Computed values

Task: estimate the HSE06 (partly with r2SCAN force constants) + T-matrix and Boltzmann transport result for a sulfur-for-carbon substitution ($\mathrm{S_{C}}$) in 3C-silicon carbide (F$\bar{4}$3m, cubic) (charge state +2, free-carrier scattering neglected, defect concentration 1 × 10²⁰ cm⁻³, T = 300 K, RTA) (remark: the same calculation in r2SCAN missed its lab check on dopants that give free carriers; the defect's scattering is probably a little low; may not be converged in the phonon mesh).
Answer: phonon frequency (below which 50% of the heat is carried) 3.8 THz and phonon mean free path (below which 50% of the heat is carried) 1100 nm